Computed values

ZrTiTa₂Hf₄Ge₄ in Pmm2
functional: r²SCAN
density: 11.32 g/cm³
mean distance to the nearest neighbour: 2.687 Å
lattice constant a: 3.864 Å
lattice constant b: 7.665 Å
lattice constant c: 7.458 Å
mean distance from the Hf site to its 8 nearest neighbours: 2.776 Å